Si(100)-(2×1) passivated with one F per dimer atom (two per dimer), etch step (*Si)2(*SiF)Si• + PF5(g) → (*Si)2(*SiF)SiF + PF4(g) (the dangling bond taking F from PF5), 1.18 nm² cell
functional: rev-vdW-DF2//r2SCAN+rVV10
remark: r2SCAN+rVV10 missed its lab check on barriers; its electronic state is in doubt; semilocal DFT tends to lower or remove radicals' barriers; the path was followed in a higher electronic state
ΔE‡ relative to the adsorbed state: 0.57 eV
TS energy relative to separated reactants: 0.32 eV
reverse activation barrier relative to the adsorbed products: -0.01 eV

amorphous SiO2 surface with an OH density of 4.1 nm⁻², reaction O-H* + HfCp2Cl2 → O-Hf(C5H5)Cl2* + CpH (HfCp2Cl2 = dichlorobis(cyclopentadienyl)hafnium), 1.45 nm² cell
functional: optB88-vdW//r2SCAN+rVV10
remark: r2SCAN+rVV10 missed its lab check on barriers; a higher saddle may lie on the way; one patch of a glass that a learned potential made; the adsorbed and transition states count from slightly different forms of the surface; the slab has a lower form
ΔE‡ (from the adsorbed state): 1.47 eV